First-principles data

At the r2SCAN on HSE06 geometries level, a F substitutional on O paired with a Zr substitutional on La in hexagonal La₂O₃ (charge -1, spin 1/2, on the O site with 6 La at a mean 2.73 Å, about C1 symmetry, nucleus: La with 7 O at 2.40 to 3.01 Å, 3.74 Å from the atom with the most spin) (remark: the cell is far too small for this state; the isotropic part lacks core polarization) shows a ¹³⁹La isotropic hyperfine coupling constant of 23.1 MHz and a b(¹³⁹La) (A∥ = a_iso + 2b) of 8.24 MHz.